Within r2SCAN on HSE06 geometries, a Pd_C center in C in Fd-3m, no. 227 (charge -1, spin 3/2, about Td symmetry, nucleus: C with 4 C at 1.52 to 1.55 Å, 3.93 Å from the atom with the most spin, mean of 12 alike) (remark: in a test radical the isotropic part was over 25% off the all-electron value) is found to have an isotropic ¹³C hyperfine coupling a of 14.2 MHz and an axial ¹³C hyperfine coupling b (A∥ = a + 2b) of 1.24 MHz.

Within DD-PBE0 on HSE06 geometries, a Pt_Si center in 3C-CSi in F-43m, no. 216 (3C polytype, charge -1, spin 3/2, about Td symmetry, nucleus: C with 4 Si at 1.87 to 1.90 Å, 4.77 Å from the atom with the most spin, mean of 12 alike) is found to have an isotropic ¹³C hyperfine coupling a of 7.49 MHz, an axial ¹³C hyperfine coupling b (A∥ = a + 2b) of 0.88 MHz and a net spin on the atom (in its Voronoi cell) of 0.025 electrons.